First-principles data

## decomposition step of surface-bound cyclic CH(SiH3)CHCHCHCH to cyclic CH(SiH2)CHCHCHCH plus adsorbed H on Co/Si-terminated CoSi(100)
RPBE//rev-vdW-DF2 results
remark: not checked against measurements
reaction energy (each species adsorbed separately): -0.44 eV

## tetragonal polymorph of ZrO2 (P42/nmc) with cerium replacing 6.25% of the host cations, clamped to the polar phase's (111) plane at +1% biaxial strain, in its own lowest orientation, one quasi-random Zr30Ce2O64 cell
GGA-PBEsol results
remark: not checked against measurements
shortest edge of the pseudocubic cell: 5.106 Å
middle edge of the pseudocubic cell: 5.111 Å
longest edge of the pseudocubic cell: 5.225 Å

## amorphous HfO2 with 6.7 F per nm², reaction HfI3* + F* + HI(g) → HfI4* + HF(g) at a top Hf atom (originally bonded to 5 F and 1 O), 1.19 nm² cell
rev-vdW-DF2//r²SCAN+rVV10 results
remark: not checked against measurements; a state may be metastable; one patch of a glass that a learned potential made; the surface is metastable, as it has a lower form
reaction energy of the ligand's uptake: 0.29 eV

## polar orthorhombic (Pca21) HfO2 with Al on 6.25% of the cation sites, Ti on 3.12% of the cation sites and compensating vacancies on 1.56% of the O sites, stress-free, one quasi-random Hf29Al2TiO63 cell, single domain, axis 1 the long one and 3 along the polarization as counted from fluorite
r²SCAN+rVV10 results
remark: not checked against measurements; uncertain, as one strain is very soft
piezoelectric constant d33: -1.9 pm/V
piezoelectric constant d31: -5.4 pm/V
piezoelectric constant d32: -2.3 pm/V
piezoelectric constant d15: -5.9 pm/V
piezoelectric constant d24: 12.1 pm/V

## Cu (111), bare, reaction HfCp2Cl2 → Hf(C5H5)2Cl* + Cl* (HfCp2Cl2 = dichlorobis(cyclopentadienyl)hafnium), 0.88 nm² cell, gas at 10 Pa
transition-state theory on rev-vdW-DF2//r²SCAN+rVV10 results
remark: this method missed its lab check on sticking probabilities
log10 of the rate constant of the reaction from the adsorbed state in s⁻¹ (250 °C): 7.2

## orthorhombic HfSi2 (Cmcm, #63), hop of a host Si atom into an adjacent Si vacancy, 2.39 Å jump with fractional vector 0, -0.11, -0.5, from the 4c Si site whose nearest neighbor is Si at 2.39 Å to an equivalent one
RPBE results
remark: not checked against measurements
energy barrier: 0.31 eV

## bare TiN(100), reaction Mo(PhEt)2 → C16H19Mo* + H* (by C-H scission, on the surface's metal atoms; Mo(PhEt)2 = bis(ethylbenzene)molybdenum), 1.16 nm² cell
optB88-vdW//r²SCAN+rVV10 results
remark: r2SCAN+rVV10 missed its lab check on barriers; crowded by its periodic images
activation barrier (from the adsorbed state): 1.21 eV

## V_N near the Al2O3/GaN(0001) interface, 6.2 Å into the GaN from interface 2, the N face, (000-1), of GaN against Al2O3, total charge +2, reaction: H in the N vacancy → the vacancy + H on a nearby anion
r²SCAN + transition-state theory with a kT/h prefactor results
remark: one path at one site in one model; the products have a lower arrangement; not checked against measurements
log10 of the zero-point-corrected reverse rate per second (at 125 °C): 3.8
log10 of the zero-point-corrected reverse rate per second (at 400 °C): 7.7

## amorphous Al2O3 with 7.2 OH per nm², reaction BuCCH → C6H9* + H* (by C-H scission; BuCCH = 1-hexyne), 1.11 nm² cell, gas at 10 Pa
transition-state theory on ωB97M-V//r²SCAN+rVV10 results
remark: r2SCAN+rVV10 missed its lab check on sticking probabilities; a lower path may exist; includes a surface proton's move; one patch of a glass that a learned potential made; the slab has a lower form; with estimated vibrations
log10 of the rate constant of the reaction from the adsorbed state in s⁻¹ (250 °C): -2.6

## gas-phase reaction Al(CH3CH(CH3)O)(CH3)2 + SiH(OSiH3)3 → Al(Si(OSiH3)3)(CH3)2 + CH3CH(CH3)OH, second reactant: a molecular model of a hydride; surface modeled: silica
transition-state theory with Eckart tunneling on ωB97M-V//ωB97X-D3(BJ) results
remark: not checked against measurements; another of the model's groups binds in the highest saddle, which may lie too low
log10 of the reaction probability per collision (100 °C, high-pressure limit): -23.1
log10 of the reaction probability per collision (200 °C, high-pressure limit): -19.6
log10 of the reaction probability per collision (300 °C, high-pressure limit): -17.4
log10 of the reaction probability per collision (400 °C, high-pressure limit): -15.8

## α-cristobalite SiO2(101) surface with 4.9 single silanol groups per nm², C atom (in C4H13MoN2; bonded to 3 H and N; 1.8 Å above the adsorbate-free surface's top heavy atom; one of 2 alike) of the adsorbed product of the step O-Mo(NMe2)3* → O-MoH(NMe2)2* + MeN=CH2 (earlier: Mo(NMe2)4 binds at O-H and loses NMe2 as HNMe2), coverage 0.61 per nm²
PBEsol ΔSCF on r²SCAN+rVV10 geometries results
remark: its lab check passed, but had no case like this; not fully relaxed in its magnetic state; the product may have lower forms
core-level C 1s binding energy (from the vacuum level of the adsorbate-free surface, calibrated to one measured line): 290.78 eV

## CH3NH adsorbed on Si-terminated NbSi2(10-12)
optB88-vdW//rev-vdW-DF2 results
remark: the same calculation in rev-vdW-DF2 missed its lab check
formation energy (against CH4(g), NH3(g) and H2(g)): -0.46 eV

## GaF3(01-12) with one added GaF3 unit, reaction Ga* + 3 F* + 2 Hacac(g) → GaF(acac)2(g) + 2 HF(g) at the added Ga atom (originally bonded to 6 F), 2.01 nm² cell
rev-vdW-DF2//r²SCAN+rVV10 results
remark: r2SCAN+rVV10 missed its lab check on which materials etch
overall reaction energy per atom removed: 1.32 eV

## metathesis reaction MoOF4 + AlH(CH3)2 → MoH(O)F3 + Al(CH3)2F in the gas phase
ωB97M-V//ωB97X-D3(BJ) (ωB97X-V for some structures) results
Eckart tunneling factor at the highest transition state (100 °C): 1
Eckart tunneling factor at the highest transition state (200 °C): 1
Eckart tunneling factor at the highest transition state (300 °C): 1
Eckart tunneling factor at the highest transition state (400 °C): 1

## the intermediate in the aqueous cleavage of the Si-O bond of Si(OSiH3)F2-OSiH3 (a cluster model of SiO2) by water (helped by NH3), 3 further explicit waters, etchant at 1 mol/L, associative path; at this point: adduct
B3LYP-D4/C-PCM results
Si-O distance (bond to the leaving group): 1.676 Å

## magnesium- and titanium-codoped wurtzite Al0.67Sc0.33N, with 8.33% and 8.33% of cation sites occupied, respectively, stress-free, one quasi-random Al24Sc16Ti4Mg4N48 cell
HSE results
remark: not checked against measurements
lattice constant a: 3.322 Å
lattice constant c: 4.935 Å

## gaseous Al(OMe)2⁻, singlet, anion of: dimethoxoaluminium
ωB97X-D3(BJ) results
zero-point energy: 2.242 eV

## Hf0.5Zr0.5O2 in the antipolar Pbca structure with a cation-site Si doping level of 6.25%, clamped to the polar phase's (111) plane at +1% biaxial strain, in its own lowest orientation, one quasi-random Hf15Zr15Si2O64 cell
HSE06 on r²SCAN+rVV10 geometries results
remark: not checked against measurements
calculated band gap (counting any defect levels): 5.24 eV

## gaseous CrO2Me2, name: dimethyldioxochromium
ωB97M-V//ωB97X-D3(BJ) results
remark: not checked against measurements; unsure, as CCSD(T) disagrees
vertical electron affinity: 2.26 eV
adiabatic electron affinity: 2.78 eV

## 2L α-In2Se3 (AbBcA/BaCcB, tetrahedral sides outward), under a vertical pressure of 1 GPa, sites lettered from the bottom, anions in capitals
optB86b-vdW results
remark: not checked against measurements; a layer's own planes slip at some shifts, so it may keep its form only by symmetry
valence band maximum relative to the vacuum above: -5.115 eV
conduction band minimum relative to the vacuum above: -4.661 eV

## amorphous oxide with a metal composition of In:Ga:Zn = 2:3:1, O atom (of those within 4 Å) whose 1s level changes most at interstitial H (charge -1)
HSE06 ΔSCF on r²SCAN geometries results
remark: not checked against measurements; a learned potential made the glass; without the cell's charged background, about 0.2 eV higher per unit of positive charge; some sites include a lasting rearrangement of the glass; most sites probably have a lower form
core-level O 1s binding-energy shift (relative to its element's mean in the defect-free film, mean over 8 sites): -0.50 eV
core-level O 1s binding-energy shift (relative to its element's mean in the defect-free film, lowest of 8 sites): -1.24 eV
core-level O 1s binding-energy shift (relative to its element's mean in the defect-free film, highest of 8 sites): 0.18 eV

## gas-phase dissociative ionization e⁻ + SnH3Ph → SnH2Ph⁺ + H + 2 e⁻
CCSD(T)//ωB97X-D3(BJ) results
remark: not checked against measurements
thermochemical threshold energy at 0 K: 9.97 eV

## gas-phase reaction MoF6 + Si(NH2)3 → MoF5 + SiF(NH2)3, second reactant: a molecular model of a K centre, which is a threefold Si with an unpaired electron; surface modeled: silicon nitride
ωB97X-D3(BJ) results
Mo-F distance (reacting bond in the first reactant): 1.82 Å
Mo-F Mayer bond order (reacting bond in the first reactant): 0.97
Hirshfeld charge on the Mo in the first reactant: 1.15 e

## amorphous oxide with a metal composition of In:Ga:Zn = 1:3:6, O atom (neighbours Ga at 1.81 Å (which has 4 O), Zn at 1.88 Å (4 O), Zn at 1.91 Å (4 O); 2.96 Å from the defect) at an O vacancy (charge +2; the missing O was bonded to 1 Ga and 3 Zn; nearest metals Zn at 2.0 Å, Zn at 2.5 Å, Zn at 2.7 Å, Ga at 2.8 Å and Ga at 3.1 Å), 1 eV broadening, energy scale calibrated to ZnO's measured peak
LAK with a full core hole on r²SCAN geometries results
remark: such values missed their lab check; a learned potential made the glass; includes a lasting rearrangement of the glass
onset of the O K-edge absorption (where the cross-section reaches 0.25 Mb): 531.76 eV
centroid of the O K-edge absorption (over 528 to 548 eV): 538.89 eV
peak energy of the O K-edge absorption (1st of 3 peaks): 534.3 eV
peak energy of the O K-edge absorption (2nd of 3 peaks): 537.8 eV
peak energy of the O K-edge absorption (3rd of 3 peaks): 543.4 eV